Calculated properties

Crystal & Symmetry & System & Theory & Remark & Result \\
\hline
gas-phase ion-pair formation e⁻ + SnMe3(CH2tBu) → SnMe2(CH2tBu)⁺ + CH3⁻ + e⁻ & - & - & B2GP-PLYP-D3(BJ)//ωB97X-D3(BJ) & not checked against measurements & thermochemical threshold energy at 0 K 8.97 eV \\
adsorbed TiCl$_{4}$ on bare Nb(110) & - & adsorbed without dissociation, 0.81/nm² & vdW-DF2 & - & shortest bond from adsorbate Ti to surface Nb 2.69 Å \\
clean (0001) facet of Ru & - & dicarbonyl(cyclopentadienyl)cobalt adsorbed on a full inhibitor layer of aniline (bound by aniline → C6H6N* + ½ H2; 1.9 per nm²), less one molecule per cell,, 1.57 nm² supercell & transition-state theory on r2SCAN+rVV10 & not checked against measurements; with estimated vibrations & Arrhenius activation energy of molecular desorption (250 °C) 3.97 eV; log10 of the prefactor of molecular desorption in s⁻¹ (250 °C) 18.6; log10 of the rate constant of molecular desorption in s⁻¹ (150 °C) -28.7; log10 of the rate constant of molecular desorption in s⁻¹ (250 °C) -19.6; log10 of the rate constant of molecular desorption in s⁻¹ (350 °C) -13.5 \\
unpassivated Cu(111) surface & - & reaction H2 → H* + H* (dissociative adsorption), 0.88 nm² surface cell & transition-state theory on RPBE//r2SCAN+rVV10 & r2SCAN+rVV10 missed its lab check on barriers & log10 of the rate of crossing the barrier in s⁻¹ (from the gas at 1 Torr, per free site, 100 °C) -5.8; log10 of the rate of crossing the barrier in s⁻¹ (from the gas at 1 Torr, per free site, 200 °C) -3.7; log10 of the rate of crossing the barrier in s⁻¹ (from the gas at 1 Torr, per free site, 300 °C) -2.3; log10 of the rate of crossing the barrier in s⁻¹ (from the gas at 1 Torr, per free site, 400 °C) -1.3 \\
amorphous In-Zn oxide (In:Zn = 1:1) & - & O atom (bonded to 3 In and 1 Zn; 3.67 Å from the defect) at an O vacancy (charge +2; the missing O was bonded to 4 In; nearest metals In at 2.1 Å, In at 2.3 Å, In at 2.6 Å, In at 2.7 Å and Zn at 3.0 Å) & HSE06 on r2SCAN geometries & such values missed their lab check; a learned potential made the glass; includes a lasting rearrangement of the glass & quadrupole coupling C_Q of ¹⁷O 2.71 MHz \\
supported Sn_3 cluster on bare MgO(100) & - & most stable isomer lying flat on the surface & r2SCAN+rVV10 & - & shortest Sn-Sn distance within the cluster 2.98 Å; shortest distance to a surface O atom 2.33 Å; net Bader charge on the cluster -0.28 e; net Hirshfeld spin moment on the cluster 0.0 μB; adhesion energy against the free cluster frozen in this shape (positive if bound) 2.11 eV \\
gaseous Mo(C4H6)(CO) & - & name: (butadiene)(carbonyl)molybdenum & PBE0-D3(BJ)//ωB97X-D3(BJ) & not checked against measurements & vertical ionization energy 6.83 eV; vertical electron affinity 0.75 eV \\
amorphous-phase InGaZnO$_{4}$ & - & Ga atom (bonded to 5 O; 3.85 Å from the defect) at an O vacancy holding one H (charge -1; as H on metal; the missing O was bonded to 3 In and 1 Zn; nearest metals Zn at 1.7 Å, In at 2.0 Å, In at 2.3 Å, In at 2.3 Å and Zn at 3.0 Å) & r2SCAN meta-GGA & such values missed their lab check; a learned potential made the glass; it may ionize in a larger cell; metals trap two of the electrons, and in HSE06 such forms are almost never as stable as charge +1 & quadrupole coupling C_Q of ⁷¹Ga -7.5 MHz; field-gradient asymmetry η 0.39 \\
bare, unpassivated NiSi(010) (space group No. 62, Pnma setting, b shortest) & - & C atom (bonded to H and 2 C, and to Ni of the surface; one of 2 alike) of intact adsorbed benzene, surface coverage 0.89 nm⁻² & r2SCAN ΔSCF on r2SCAN+rVV10 geometries & not checked against measurements; the thin slab distorts; the surface is metastable, as it has a lower form & core-level C 1s binding-energy shift (relative to C bonded to H and 2 C in gaseous C6H6, after adding the adsorbate-free surface's work function) -1.12 eV; initial-state part of the C 1s shift (relative to C bonded to H and 2 C in gaseous C6H6, after adding the adsorbate-free surface's work function) 1.63 eV; final-state (screening) part of the C 1s shift (relative to C bonded to H and 2 C in gaseous C6H6, after adding the adsorbate-free surface's work function) -2.75 eV \\
W(CH3NCH2) adsorbed on W(110) & - & - & optB88-vdW//rev-vdW-DF2 & the same calculation in rev-vdW-DF2 missed its lab check & formation energy (against W(s), CH4(g), NH3(g) and H2(g)) 1.88 eV \\
monoclinic ZrO2 & P21/c & As on Zr's site, charge -1, no free-carrier scattering, 1e20 defects/cm³, averaged over directions & HSE06 (partly with r2SCAN force constants) + T-matrix and Boltzmann transport & the same calculation in r2SCAN missed its lab check on dopants that give free carriers; the defect's scattering is probably a little low; the host's anharmonic force constants fit less well than usual & lattice thermal conductivity at 200 K 15.7 W/(m K); lattice thermal conductivity at 400 K 7.68 W/(m K); lattice thermal conductivity at 600 K 5.39 W/(m K) \\
rutile SnO2 & P42/mnm & Bi on Sn's site, charge -1 & r2SCAN meta-GGA & such values missed their lab check & initial-state O 1s binding-energy shift from the perfect crystal (mean over 2 atoms 2.2 Å from the defect's centre) -0.70 eV; initial-state O 1s binding-energy shift from the perfect crystal (mean over 4 atoms 2.3 Å from the defect's centre) -0.85 eV; initial-state O 1s binding-energy shift from the perfect crystal (mean over 4 atoms 3.6 Å from the defect's centre) -0.24 eV \\
amorphous indium gallium oxide with an atomic In:Ga ratio of 1:5 & - & metal with a share of the trapped electrons at interstitial H (charge -1; with two electrons trapped on metals) & r2SCAN ΔSCF & not checked against measurements; a learned potential made the glass; some sites include a lasting rearrangement of the glass; most sites are probably less stable than at charge +1 & scatter (1σ) of the core-level Ga 2p binding-energy shift (over 5 sites where that is Ga) 0.15 eV; scatter (1σ) of the core-level In 3d binding-energy shift (over 8 sites where that is In) 0.17 eV \\
4H-SiC & No. 186 & interstitial Mo atom (Mo$_\text{i}$), 4H structure, charge-neutral defects, mean over crystallographic directions & HSE06 (partly with r2SCAN force constants) + T-matrix and Boltzmann transport & the same calculation in r2SCAN missed its lab check; rough, as it's largely extrapolated to long waves; from a small supercell, whose images affect the defect strongly & lattice thermal conductivity at 300 K (1e21 defects/cm³) 53.0 W/(m K) \\
amorphous mixed oxide of indium, gallium and zinc in the atomic proportions 1:1:2 & - & O atom (bonded to 1 In, 1 Ga and 2 Zn at 1.91 to 2.25 Å), sample 1, generated by quenching, no defect introduced & r2SCAN meta-GGA & such values missed their lab check; a learned potential made the glass; the sign means little, as η is near 1 & quadrupole coupling C_Q of ¹⁷O 1.59 MHz; field-gradient asymmetry η 0.93 \\
reaction MoH2Cp2* → MoHCp2* + H* on Mo(111) & - & - & RPBE//rev-vdW-DF2 & this method puts whole depositions too far uphill & reaction energy (each species adsorbed separately) -1.60 eV \\
β-Si$_{3}$N$_{4}$ & - & Au on the Si site (AuSi), charge 0, spin 1/2, about C1 symmetry, nucleus: N with 2 Si at 1.69 Å and 1 Au at 2.14 Å, with the most spin & HSE06 hybrid DFT & the ground state is unsure & isotropic ¹⁴N hyperfine coupling a 44.3 MHz; axial ¹⁴N hyperfine coupling b (A∥ = a + 2b) 18.5 MHz; quadrupole coupling eQVzz/h of ¹⁴N 3.78 MHz; field-gradient asymmetry η 0.86; net spin on the atom (in its Voronoi cell) 0.364 electrons; net s spin on the atom (in its PAW sphere) 0.020 electrons \\
amorphous SiO$_{2}$ with 4.1 OH groups/nm² & - & I atom (in HfI2; bonded to Hf; one of 2 alike) of the adsorbed product of the step O-H* + O-HfI3* → (O)2HfI2* + HI (earlier: HfI4 binds at O-H and loses I as HI), surface coverage 0.69 nm⁻² & r2SCAN+rVV10 & one small patch, and a learned potential made the glass; the surface is metastable, as it has a lower form; the product may have lower forms & bond length I-Hf 2.69 Å; height above the adsorbate-free surface's top heavy atom 3.0 Å \\
bare C54-TiSi2(001) & - & reaction HfCl4 → HfCl3* + Cl* at a full inhibitor layer of pyridine (bound by pyridine → C5H4N* + H*; 3.8 per nm²), less one molecule per cell,, 1.57 nm² cell, gas at 10 Pa & transition-state theory on rev-vdW-DF2//r2SCAN+rVV10 & not checked against measurements; a higher saddle may lie on the way; the product can fall back, so it assumes a further step that takes 1 s; the slab has a lower form; with estimated vibrations & log10 of the net rate per site in s⁻¹, ignoring competing reactions (150 °C) -10.6; log10 of the net rate per site in s⁻¹, ignoring competing reactions (250 °C) -11.3; log10 of the net rate per site in s⁻¹, ignoring competing reactions (350 °C) -11.6 \\
GaAs & - & interstitial H atom next to O on the As site (H$_\text{i}$–O$_\text{As}$), charge +2, atom: O with 1 H at 0.98 Å and 2 Ga at 2.05 to 2.06 Å, part of the defect & HSE06 ΔSCF on r2SCAN geometries & such values missed their lab check; one k-point can split like atoms by about 0.3 eV & core-level O 1s binding-energy shift (relative to O on As's site at charge +1) 1.69 eV \\
bare AlN(10-10) & - & Cl atom (in BCl2; bonded to B, and to Al of the surface) of reacted BCl3 (split into BCl2 (on Al and N) and Cl (on Al)), coverage 1.08 per nm² & r2SCAN+rVV10 & other products may be lower & bond length Cl-B 1.82 Å; bond length Cl-Al (to the surface) 2.52 Å; height above the adsorbate-free surface's top heavy atom 2.4 Å \\
one K atom on free-standing graphene with a four-atom hole (one C and its three neighbours) & - & - & RPBE on r2SCAN+rVV10 geometries & not checked against measurements & barrier to pass through the sheet from where it lands 3.73 eV \\
corundum (Al$_{2}$O$_{3}$) & - & C on the Al site (CAl), charge state 0, 1 unpaired spin, C displaced from the lattice site, defect density 1e20 cm⁻³, RTA at 300 K & PBEsol (partly with r2SCAN force constants) + T-matrix and Boltzmann transport & the same calculation in r2SCAN missed its lab check; leaves out scattering by the defect's spin or reorientation & phonon frequency (below which 50% of the heat is carried) 4.2 THz; phonon mean free path (below which 50% of the heat is carried) 62 nm \\
SiCl$_{3}$CH$_{3}$* -> SiCl$_{2}$CH$_{3}$* + Cl* on PtSi(011) with Si termination, in the b < a < c setting & - & - & optB88-vdW//rev-vdW-DF2 & not checked against measurements & reaction energy (each species adsorbed separately) -1.34 eV \\